Computed values

KNdSiS4 (P21); r2SCAN+rVV10 and r2SCAN (remark: signs depend on the cell's orientation); piezoelectric coefficient e34 -0.06 C m⁻²; piezoelectric coefficient e36 0.04 C m⁻²
BaAg$_2$Se$_2$ (P$\bar{3}$m1); HSE06+SOC; S$_{undoped}$(900 K) with DOS scattering -846 μV K⁻¹
AlVO3 (P21/m); r2SCAN+U; mean on-site interatomic force constant (IFC) for Al 400 N/m; mean on-site interatomic force constant (IFC) for V 321 N/m; mean on-site interatomic force constant (IFC) for O 268 N/m
BaRh2Ge4S6 (Pbca), at 300 K; DFT (r2SCAN); Λ$_{median}$ of heat-carrying phonons 49 nm; median group velocity of heat-carrying phonons 2.6 km s⁻¹; median lifetime of heat-carrying phonons 20 ps